{"compound": "In4Al3PAs6", "space_group": "R3m", "system": "Sn_In (site 1 of 4), 1/12 substitution", "method": "PET-OMat-S (machine-learned potential)", "substitution energy [eV]": 0.57}